Calculated properties

With r²SCAN, we obtain for orthorhombic MgN2Si a ΔH_f of -1.37 eV atom⁻¹.
Calculations on Hf5In2B8 in C2/m with r²SCAN yield an average volume per atom of 12.4 Å³/atom.
With RPBE, we obtain for a (301) slab of tetragonal AlPt8 in #139 (remark: on (301), O next to Al, H to Pt) an activation barrier E_a for dissociating gaseous H2O on the surface, calculated with the RPBE functional of 0.11 eV, a ΔE‡(H2O* dissociation, RPBE) of 0.49 eV, a RPBE transition-state energy for H2O dissociation of 0.11 eV and a final-state energy E_FS for H2O dissociation (adjacent fragments, RPBE) of -0.21 eV.
With r²SCAN, we obtain for cubic IrNi6O8 in #225 (remark: without spin-orbit coupling) a calculated bandgap energy of 0.00 eV.
With r²SCAN, we obtain for a (20-1) slab of monoclinic BaPdPt2 in #8 a surface energy per unit area of 1.10 J m-2.
Calculations on orthorhombic InO4P in #62 (carriers: electrons) with HSE06 with spin-orbit coupling where it matters, over all directions yield an average electron effective mass of 0.42 m₀.
With r²SCAN, we obtain for NbRhSn half-Heusler a ΔH_f of -0.58 eV atom⁻¹.
With HSE, we obtain for orthorhombic Ac3GaN4 in #62 a calculated bandgap energy of 2.60 eV.
With HSE, we obtain for triclinic Ca2Cl5Cs in #2 a calculated smallest direct band-gap energy E_g,dir of 6.79 eV.
With r²SCAN, we obtain for the (10-12) surface of YCoSi2 in P63/mmc (no spin) a workfunction of 4.22 eV.
Calculations on monoclinic CrGa3O6 in #11 with r²SCAN+U yield a ρ of 5.64 g/cm³ and a formation energy ΔE_cp relative to the most competing phases of 0 meV/atom.
With r²SCAN, we obtain for SrCaFe2O5 in P212121 a shear modulus G of 58 GPa and a Young's modulus (Y) of 152 GPa.
With r²SCAN, we obtain for the (01-12) surface of Na2Ba3Sr3Ca2B6N12 in R-3m (remark: may be polar) a surface energy per unit area of 1.48 J m-2.
Calculations on tetragonal Ac2C2N in #141 with r²SCAN+rVV10 yield an average volume per atom of 19.8 Å³/atom.
Calculations on rhombohedral Co4Fe3Mn in #166 with the RPA on formation and cohesion (on r²SCAN's orbitals) yield a RPA atomization energy per atom of 4.10 eV atom⁻¹.
With r²SCAN+rVV10, we obtain for monoclinic ordered Hg0.5Cd0.5Se0.4S0.6 in #3 a calculated smallest direct band-gap energy E_g,dir of 0.40 eV.
With r²SCAN, we obtain for B3AsP2 in P3m1 a ΔH_f of -0.32 eV atom⁻¹.
Calculations on pyrite-type S2Zn with HSE yield a net magnetization of 0.00 Bohr magnetons per atom.
With HSE, we obtain for triclinic CuNb7O21ScTc in #1 a calculated bandgap energy of 2.06 eV.
Calculations on orthorhombic HfN3Ta in #62 with r²SCAN yield a net magnetization of 0.00 Bohr magnetons per atom.
With r²SCAN, we obtain for a (001) slab of tetragonal Si2V in #139 a surface energy per unit area of 2.05 J m-2.
With HSE, we obtain for Mg3ZnO4 in P63/mmc a calculated smallest direct band-gap energy E_g,dir of 4.57 eV, a ρ of 3.79 g/cm³ and a formation energy ΔE_cp relative to the most competing phases of 52 meV/atom.
With G₀W₀@r²SCAN (with r²SCAN's spin-orbit coupling added), we obtain for 1T-HfS2 in #164 a calculated direct bandgap E_g,dir (G0W0 with SOC) of 3.13 eV and a calculated energy of the minimum direct gap above E_g in G₀W₀ with SO coupling of 0.82 eV.
With r²SCAN, we obtain for rhombohedral ordered ScSe0.2S0.8 in #166 a ρ of 3.94 g/cm³, a formation energy ΔE_cp relative to the most competing phases of 33 meV/atom, a cohesive energy of the solid of 5.50 eV atom⁻¹ and a N(E_F) of 0.59 per eV per atom.
Calculations on trigonal In3S2Sc3Se4 in #164 with r²SCAN+rVV10 yield a net magnetization of 0.00 Bohr magnetons per atom.
With r²SCAN, we obtain for rhombohedral InScTe2 in #166 a formation energy ΔE_cp relative to the most competing phases of 25 meV/atom and a N(E_F) of 0.10 per eV per atom.
Calculations on orthorhombic B2O4Sr in #60 with GGA-PBEsol yield a shear modulus G of 37 GPa and a Young's modulus (Y) of 96 GPa.
Calculations on tetragonal La4LiTe5 in #79 with r²SCAN+rVV10 yield a ρ of 6.07 g/cm³, a formation energy ΔE_cp relative to the most competing phases of 8 meV/atom, a cohesive energy of the solid of 4.85 eV atom⁻¹ and a N(E_F) of 0.46 per eV per atom.
Calculations on a (001) slab of tetragonal HfN2Sc in #129 with r²SCAN yield a surface energy per unit area of 1.50 J m-2.
With r²SCAN, we obtain for a (11-1) slab of monoclinic NiPd3Si4 in #6 (nonmagnetic calculation) a surface energy per unit area of 1.40 J m-2.
With the study of doping limits (r²SCAN, against HSE06's band edges), we obtain for monoclinic Ge2O5Zn in #14 a p-type doping limit above the VBM of 1.40 eV and an n-type Fermi-level limit below E_C of -0.29 eV.
With r²SCAN, we obtain for tetragonal Be5CN2 in #119 a bulk modulus of 201 GPa.